DFT results

BiTeF (space group P6<sub>3</sub>mc), -1% biaxial strain in the (0001) plane; r²SCAN+D3(BJ)-ATM; average high-frequency dielectric constant: 8.030; orientationally averaged refractive index in the long-wavelength limit: 2.834
Cr3Si-type Nb<sub>3</sub>Rh; PBEsol+DMFT; max. long-lived d moment (PM state): 0.120 μB; largest instantaneous d-electron local moment: 1.732 μB; ratio of the quasiparticle effective mass to the band mass: 1.128